First-principles data

When Al3AsSb2 in P3m1, #156 is calculated with HSE06 hybrid DFT, the mean atomic volume is 27.1 Å³/atom.
We ran r²SCAN+SOC on In3SbS3 in Cm, #8 and found that its calculated direct band gap is 0.375 eV.